{"compound": "indium gallium sulfide InGaS3", "space_group": "R3c, #161", "system": "(11-20)-oriented surface, 6.4 Å film", "method": "DFT (PBEsol)", "EA [eV]": 4.99}
{"compound": "(11-20)-oriented Si2CGe surface", "space_group": "P3m1, #156", "system": "7.1 Å film", "method": "DFT (PBE)", "EA [eV]": 4.36}
{"compound": "sodium gold oxide NaAuO2", "space_group": "C2/m, #12", "system": "(100)-oriented surface, 11.9 Å film", "method": "DFT (PBE)", "EA [eV]": 4.63}
{"compound": "gallium aluminum phosphide GaAlP2", "space_group": "Pmc21, #26", "system": "(010)-oriented surface, 20.0 Å film", "method": "revPBE+D3(BJ)", "EA [eV]": 3.67}
{"compound": "CdCl2", "space_group": "R-3m", "system": "sheet, 3 layers", "method": "PBEsol+D3", "EA [eV]": 4.48}
{"compound": "tetragonal SrTiO3", "space_group": "I4/mcm", "system": "(100) surface, 5.6 Å film", "method": "r2SCAN meta-GGA", "EA [eV]": 2.24, "observed": "SrTiO3 (Pm-3m): electron affinity 3.9 eV"}
{"compound": "indium gallium nitride InGaN2", "system": "film, in (11-20) orientation,, about 8 Å thick (on the ordered crystal's own axes), with Al for the outermost In", "method": "rSCAN", "EA [eV]": 4.44}
{"compound": "(001)-oriented B1 ZnO surface", "system": "12.8 Å film", "method": "DFT (PBEsol)", "EA [eV]": 4.36, "observed": "ZnO (P63mc): electron affinity 4.35 eV (approximate)"}